BiSr4SbTe (I212121) / r²SCAN+rVV10 / net spin moment 0.0 μB per atom
Li3Cu3Ta2Te8 (R3m) / DFT (r2SCAN) / net spin moment 0.0 μB per atom
Ta2NaCN2 (P-3m1) / DFT (r2SCAN) / net spin moment 0.0 μB per atom
TcRaO3 (P63/mmc) / DFT (r2SCAN) / net spin moment 0.0 μB per atom
magnesium peroxide (Pbca) / DFT (r2SCAN) / net spin moment 0.0 μB per atom
Sc4GeS3 (P4/mmm) / DFT (r2SCAN) / net spin moment 0.0 μB per atom
tetrafluorophosphorane (Pnma) / r²SCAN+rVV10 / net spin moment 0.0 μB per atom
Bi2Pb3Te6 (P3112) / r²SCAN+rVV10 / net spin moment 0.0 μB per atom
BiAuK2 (Cmcm) / r²SCAN+rVV10 / net spin moment 0.0 μB per atom
BeAl2SiO6 (I41/amd) / DFT (r2SCAN) / net spin moment 0.0 μB per atom
IrPS (P213) / r²SCAN+rVV10 / net spin moment 0.0 μB per atom
RbPbAt3 (R3c) / r²SCAN+rVV10 / net spin moment 0.0 μB per atom
AgZnIn4 (I422) / DFT (r2SCAN) / net spin moment 0.0 μB per atom
MgPo (P63mc) / r²SCAN+rVV10 / net spin moment 0.0 μB per atom
ThCu2P2 (P-3m1) / DFT (r2SCAN) / net spin moment 0.0 μB per atom
SnGa2MgAs4 (I-4) / r²SCAN+rVV10 / net spin moment 0.0 μB per atom
BaRe2O8 (I-4) / DFT (r2SCAN) / net spin moment 0.0 μB per atom
ScSbS3 (P21/m) / DFT (r2SCAN) / net spin moment 0.0 μB per atom
MoWCs3N5 (R3c) / hybrid DFT (HSE06) / net spin moment 0.0 μB per atom
Tc2Mo3Si3 (I4/m) / DFT (r2SCAN) / net spin moment 0.0 μB per atom
RuTcB4 (Pmmn) / DFT (r2SCAN) / net spin moment 0.0 μB per atom
Sr3LaCuMn2O9 (Cm) / r²SCAN+U (remark: the magnetic order is undecided) / net spin moment 0.5 μB per atom
InNd4K3Te8 (R-3m) / r²SCAN+rVV10 (remark: 4f moments left out) / net spin moment 0.0 μB per atom
In3SbSe2 (Amm2) / r²SCAN+rVV10 / net spin moment 0.0 μB per atom
TiAlSrNaO5 (C2) / DFT (r2SCAN) / net spin moment 0.0 μB per atom
Ag3LuTe3 (P-31m) / r²SCAN+rVV10 / net spin moment 0.0 μB per atom
Hf3Se4 (P63/mmc) / r²SCAN+rVV10 / net spin moment 0.0 μB per atom
V3HfInCs2O12 (P213) / r²SCAN+U / net spin moment 0.0 μB per atom
NiV2Si (P42/mmc) / DFT (r2SCAN) / net spin moment 0.1 μB per atom
Re4BaSi4 (I4/m) / DFT (r2SCAN) / net spin moment 0.0 μB per atom
Ir3Hf5B (P63/mcm) / DFT-PBEsol / net spin moment 0.0 μB per atom
NiHg3K2O6 (R-3) / r²SCAN+U / net spin moment 0.0 μB per atom